DFT results

## cubic RhPS (P213, cubic)
HSE03 results
calculated band gap: 2.10 eV

## rhombohedral BaSrTe2 (R-3m, rhombohedral)
HSE03 results
calculated band gap: 2.17 eV

## trigonal BaSbAs (P3m1, trigonal), (11-20) surface plane, 12.0 Å thick film
r2SCAN+SOC results
calculated band gap: 0.00 eV

## MgSc2MnO6 (R-3)
HSEsol results
calculated band gap: 4.08 eV

## hexagonal TiPdSi (P-62m, hexagonal)
LAK results
calculated band gap: 0.00 eV

## monoclinic La4BiP2Te (P2/m, monoclinic)
hybrid DFT (HSE06) results
calculated band gap: 0.00 eV

## orthorhombic Ta11W (Cmmm, orthorhombic), (010) surface plane, 20.8 Å thick film
DFT (r2SCAN) results
calculated band gap: 0.00 eV

## orthorhombic InGaP2 (Pmc21, orthorhombic)
DFT (PBEsol) results
calculated band gap: 0.97 eV
experiment: InGaP2 (phase not stated): band gap = 1.83 eV (p-type)

## tetragonal AuAlS2 (P42/m, tetragonal)
hybrid DFT (HSE06) results
calculated band gap: 4.50 eV

## orthorhombic TaW3Mo8 (Immm, orthorhombic), (001) surface plane, 9.4 Å thick film
hybrid DFT (HSE06) results
calculated band gap: 0.00 eV

## orthorhombic AuCuZn2 (Pmmn, orthorhombic), (100) surface plane, 6.6 Å thick film
hybrid DFT (HSE06) results
calculated band gap: 0.00 eV

## hexagonal BaSr3S4 (P63/mmc, hexagonal)
hybrid DFT (HSE06) results
calculated band gap: 2.82 eV